Calculated properties

With derived from a search for surface states (r²SCAN), we obtain for AgGaTeSe (Cc) (remark: may differ on a face or cut of like energy) a surface-to-bulk band gap ratio (semilocal DFT) of 100 %.
Calculations on defect chalcopyrite zinc indium telluride with r²SCAN+rVV10 yield an elongation ratio of the Wulff shape of 1.06, an ECS flatness of 1, an area fraction of the dominant facet family in the Wulff shape of 45 %, an average surface energy γ<sub>avg</sub> of the Wulff particle of 0.50 J/m^2, an energy of formation of a 5 nm nanocrystal of -0.340 eV/atom and a sphericity Ψ of the equilibrium particle shape of 0.95.
Calculations on KSnAs (P6<sub>3</sub>mc) with r²SCAN yield a lowest formation energy of an A<sub>B</sub> + B<sub>A</sub> antisite defect pair of 1.17 eV.
Calculations on the (001) surface of Nb2Cr2C3 (C2/m) with r²SCAN+rVV10 yield a surface energy per unit area of 2.41 J/m^2.
With r²SCAN, we obtain for B2 FeRh (Pm-3m) a density of 9.84 g cm⁻³, an E<sub>compound</sub> − E<sub>competing</sub> phases of -33 meV/atom, a cohesive energy E<sub>c</sub> of 5.29 eV/atom and a total density of states (TDOS) at E<sub>F</sub> of 0.86 per eV per atom.
Calculations on K<sub>3</sub>La(PO<sub>4</sub>)<sub>2</sub> (P2<sub>1</sub>/m) with HSE06 yield a calculated smallest direct gap of 6.84 eV.
With r²SCAN, we obtain for ordered In0.5Ga0.5AlO3 (C2/c, no. 15) an enthalpy of formation of -2.54 eV/atom.
With r²SCAN, we obtain for the (22-43) surface of Ti11B24As (R-3m) a work function φ of 4.44 eV.
With r²SCAN+rVV10, we obtain for YMoB<sub>4</sub> (Pbam) a density of 5.99 g cm⁻³, an E<sub>compound</sub> − E<sub>competing</sub> phases of -42 meV/atom and a cohesive energy E<sub>c</sub> of 6.61 eV/atom.
Calculations on Bi3GaSi6O18 (P3) with a learned potential, harmonic, on a structure that the potential relaxed and DFT didn't yield a wavenumber of the lowest-lying q = 0 optical phonon computed with an ML potential (negative for an unstable mode) of 59 cm-1, a ML-potential frequency of the top Gamma-point phonon excluding the LO shift of 1104 cm-1, a lowest phonon frequency at cell-doubling wavevectors from a machine-learning potential (negative if imaginary) of 20 cm-1, a most negative phonon frequency (MLIP, 0 if no imaginary modes) of 0 cm-1, a highest phonon wavenumber calculated with a machine-learning force field of 1138 cm-1 and an average vibrational frequency calculated with a machine-learned force field of 473 cm-1.
Calculations on Zr<sub>5</sub>W (P-6m2) with r²SCAN+rVV10 yield an average volume per atom of 22.1 Å^3/atom.
Calculations on BaSn<sub>2</sub>Br<sub>6</sub> (P2<sub>1</sub>/c) with HSE06+D3 yield a magnetic moment per atom of 0.00 μ_B/atom.